Calculated properties

We ran PBEsol ΔSCF on r2SCAN+rVV10 geometries on an O atom (in CH3O3S; bonded to S; accepting an H bond from O) of the adsorbed product of the step OH* + MeSO3H → O3SMe* + H2O on hydroxylated monoclinic HfO<sub>2</sub>(-111) surface (2.3 terminal OH/nm², 2.3 bridging OH/nm²) (areal coverage of 0.76 per square nanometer) (remark: its lab check passed, but had no case like this; the product may have lower forms) and found that its O 1s binding energy (referenced to the vacuum level of the adsorbate-free surface, calibrated to one measured line) is 537.31 eV and its oxygen 1s core-electron binding energy shift (ΔCEBE) from the same level in the substrate is 1.96 eV.